Q: What does HSE06 give for an O vacancy with 2 neighboring O replaced by 2 N, near the a-HfO$_{2}$/a-In$_{3}$GaZn$_{2}$O$_{8}$ interface (0.5 Å into the amorphous In3GaZn2O8 from interface 1) (remark: one site in one model; one charge is only metastable; the glass itself may hold the carrier; the defect moves or rebonds away from this site; a nearby site is lower; a lower state of another sort isn't counted; includes a wider rearrangement of the stack; this method missed its lab check)?
A: The (+4/+3) charge transition level above the a-In$_{3}$GaZn$_{2}$O$_{8}$ VBM is 2.46 eV.

Task: estimate the r²SCAN+rVV10 result for the coherent Ag/TaC(100) film-substrate system, with Ag strained to the bare substrate (remark: this method missed its lab check on wetting).
Answer: ΔE$_{f}$ (ML 1) per atom vs. unstrained bulk metal, negative for wetting 0.52 eV, energy cost per atom of growing monolayer 2 from strain-free bulk metal -0.11 eV, energy cost per atom of growing monolayer 3 from strain-free bulk metal -0.03 eV, areal energy cost of depositing the first monolayer from the bulk metal (negative if favorable) 0.84 J/m² and −E$_{ads}$ per atom for the first monolayer, relative to free atoms (positive = bound) 2.65 eV